At the DFT (PBE) level, a (10-10)-oriented ε-TaN surface (P-62m) (10.6 Å slab) shows a DOS near E_F (about ±0.2 eV) of 0.461 states/eV per atom. At the DFT (PBEsol) level, a (100)-oriented NaAlGe surface (P4/nmm) (6.3 Å slab) shows a DOS near E_F (about ±0.2 eV) of 0.305 states/eV per atom. At the PW91 level, a (001) film of AlAs (about 8 Å thick, with B for the outermost Al) shows a DOS near E_F (about ±0.2 eV) of 0.539 states/eV per atom. According to DFT (LDA), a two-dimensional structure of MgNSe3 (R-3) (2-layer stack) has a DOS near E_F (about ±0.2 eV) of 0.180 states/eV per atom.